Calculated properties

Compound	Symmetry	Functional	Result
Hf8N5	P-4m2, no. 115	r²SCAN	theoretical Eg 0.00 eV
F-43m LiZnP(110) on Pnma Ca3AsN(001), fit 2	-	r2SCAN+rVV10 with HSE06 band edges	Ev(LiZnP) - Ev(Ca3AsN) -0.354 eV; Ec(LiZnP) - Ec(Ca3AsN) -0.132 eV